Calculated properties

[HSE06@PBE] Si5GeN8 [Cc], -2.4% uniaxial strain along [100]: calculated smallest direct gap = 5.945 eV
[HSE06] Hf2O8TiZr [I-4]: calculated smallest direct gap = 5.332 eV
[PBE0@PBE] ordered Ga0.125Al0.875N [P3m1], under 4.5 GPa: calculated smallest direct gap = 5.545 eV
[PBE] tetragonal perovskite O3PbTi, (100)-plane biaxial strain: +2.4%: calculated smallest direct gap = 2.742 eV
[HSE06] BiO6Sr2Ta [R-3], (0001)-plane biaxial strain: +1%: calculated smallest direct gap = 3.378 eV
[optB86b-vdW] gamma-Ge3N4 [Fd-3m]: calculated smallest direct gap = 2.285 eV
[HSE06@PBE] Cs2PbGeI6 [Fm-3m], +3% biaxial strain in the (001) plane: calculated smallest direct gap = 1.277 eV
[HSE06@PBE] Br4InRb [P2_1/c]: calculated smallest direct gap = 3.055 eV